Computed values

r2SCAN predicts that an iridium-for-zinc substitution (Ir_{Zn}) in titanium zinc nitride (Ti2ZnN) [#194] (1/8 substitution) has a cell length a of 2.989 Å, a c of 13.32 Å, an avg. dopant–NN distance (12 neighbors) of 2.863 Å and a relative change in volume per atom of -0.933 %.